Simulation summary

Formula, System, Theory, Remark, "Infrared intensity (per cell, field normal to the surface) [km/mol]"
a-SiO2 with 4.1 surface OH sites per nm², "band of the O-H stretch of hydrogen-bonded OH bonded to Si (the lower in wavenumber of 2 such; one mode per cell) at the reacting site after the step (O)2Hf(NEtMe)2* + H2O → (O)2Hf(NEtMe)(OH)* + HNEtMe (earlier: Hf(NEtMe)4 binds at O-H and loses NEtMe as HNEtMe, then the grafted group loses NEtMe as HNEtMe to another O-H), 1.5 nm² cell", r²SCAN+rVV10, "not checked against measurements; one small patch, and a learned potential made the glass; the product may have lower forms", 0.1